With revPBE, we obtain for Y2AlGaO6 (space group R-3) (remark: doubtful: it includes the strain energy of another functional's geometry) a mixing enthalpy with respect to R-3c YAlO<sub>3</sub> and R-3c YGaO<sub>3</sub> of 3.158 meV atom⁻¹.